Simulation summary

Crystal & Case & Method & Remark & Charge state with the lowest formation energy at every Fermi level in the Al0.25Ga0.75N gap [e] \\
\hline
Ga on Al's site near the interface of Al2O3 on Al0.25Ga0.75N(0001) & 4.8 Å into the amorphous Al2O3 from interface 2, the N face, (000-1), of Al0.25Ga0.75N against Al2O3, at a site bonded to 5 O & HISS & one site in one model; shallow levels aren't counted & 0.00 \\
Si on Ga's site near the interface of Si3N4 on the polar faces of Al0.25Ga0.75N & 1.5 Å into the Al0.25Ga0.75N from interface 2, the N face, (000-1), of Al0.25Ga0.75N against Si3N4, at a site bonded to 4 N & TASK & one site in one model; shallow levels aren't counted & 1 \\
Ga dangling bond with three N back-bonds and added OH near the SiO2 interface on the polar faces of Al0.25Ga0.75N & 0.5 Å into the Al0.25Ga0.75N from interface 1, the metal face, (0001), of Al0.25Ga0.75N against SiO2 & r2SCAN meta-GGA & one site in one model; shallow levels aren't counted; a lower structure may be missing; the passivant also bonds to other atoms & 0.00 \\